Computed values

| Formula | Space group | System | Method | Remark | Result | observed |
|---|---|---|---|---|---|---|
| AlSeCl7 | P1 | at p = 4 GPa | r2SCAN0 | - | theoretical smallest direct gap 5.015 eV | - |
| Ba2HfS2Te2 | I4/mmm | - | AM05 | doubtful: the gap is so narrow that the bands may be crossed or inverted | theoretical smallest direct gap 0.117 eV | - |
| MgNbVO2F8 | Cm | - | BEEF-vdW | - | theoretical smallest direct gap 2.584 eV | - |
| hexagonal La2O3 | P-3m1 | sheared by +2.4% between the [0001] and [11-20] axes | WC | - | theoretical smallest direct gap 3.864 eV | La2O3 (C-form, Ia-3): optical gap 5.6 eV (film, onset of strong absorption, UV absorption edge) |
| CdZn2SSe2 | Cm | - | DFT (PBEsol) | - | theoretical smallest direct gap 0.996 eV | - |
| Mg2HgZnTe4 | Pmm2 | under biaxial strain of +1.6% in the (100) plane, other dimensions fixed | WC | - | theoretical smallest direct gap 0.746 eV | - |
| Cu2CdSiSSe3 | Cm | - | HSE06 hybrid DFT | - | theoretical smallest direct gap 1.689 eV | - |
| MgZn2WN4 | I-42m | - | DFT-LDA | - | theoretical smallest direct gap 2.177 eV | - |
| BaMg3Se4 | P6_3/mmc | - | PBE0 | - | theoretical smallest direct gap 3.140 eV | - |
| KLiGeF6 | P312 | - | DFT (PBEsol) | - | theoretical smallest direct gap 6.371 eV | - |
| FrInSe2 | R-3m | - | HISS | - | theoretical smallest direct gap 2.178 eV; hole mass (harmonic mean over directions) 0.556 m_e; shear modulus (Hill average) 18.00 GPa; Young's modulus (Hill average) 47.21 GPa; elastic constant C11 62.65 GPa; elastic constant C12 35.76 GPa | - |
| Mg3SnSe4 | Cmmm | - | M05-2X | - | theoretical smallest direct gap 4.275 eV | - |